First-principles data

Compound	System	Method	Remark	Result
bare Si(100)-p(2×2) surface with asymmetric dimers	one impact of a neutral 25 eV H atom, θi = 0° from the normal, aim point 0.1 Å off the topmost Si, impact parameter b = 0.10 Å (top Si) and 1.82 Å (Si, 1.4 Å deep), T_slab = 0 K, depth = 0 at the topmost host atom, positive downward	r2SCAN molecular dynamics	the pseudopotentials make the closest collision's repulsion too low; one trajectory, not a mean	potential energy change at 5.4 fs -2.80 eV; potential energy change at 6.4 fs -1.28 eV; potential energy change at 7.3 fs -0.18 eV; potential energy change at 49.8 fs 1.48 eV; potential energy change at 91.8 fs 2.08 eV
clean monoclinic HfO2(-111) surface	one impact of a neutral 15 eV Ar atom, incident along the normal, aimed at a point 0.1 Å from the highest atom, which is O, on a line that passes 0.10 Å from O at the top and 1.82 Å from Hf 0.9 Å below the top, slab at 0 K, depths below the host's highest atom, negative above it	r2SCAN molecular dynamics	one trajectory, not a mean	potential energy change at 1.3 fs -0.01 eV; potential energy change at 8.9 fs 0.14 eV; potential energy change at 16.7 fs 1.64 eV; potential energy change at 25.8 fs 6.60 eV; potential energy change at 28.1 fs 7.51 eV; potential energy change at 66.8 fs 7.25 eV